Simulation summary

| compound | symmetry | system | method | result |
|---|---|---|---|---|
| Ta3Co5 | Cmmm | - | rSCAN | density of electronic states g(E) within roughly 0.2 eV on either side of the Fermi level 0.878 states/eV per atom |
| Ba₂PtCuSb₂ | No. 187 | +3% biaxial strain in the (0001) plane | DFT-r2SCAN | density of electronic states g(E) within roughly 0.2 eV on either side of the Fermi level 0.520 states/eV per atom; E(ε) − E(0) 23.28 meV/atom; mean in-plane stress σ∥ (positive = tensile) 3.966 GPa |
| AgGaTe₂ | No. 140 | - | DFT-r2SCAN | density of electronic states g(E) within roughly 0.2 eV on either side of the Fermi level 0.123 states/eV per atom |
| Cu₃NiTe₄ | No. 215 | on the lattice of Cu3ZnTe4 | DFT-r2SCAN | density of electronic states g(E) within roughly 0.2 eV on either side of the Fermi level 0.636 states/eV per atom |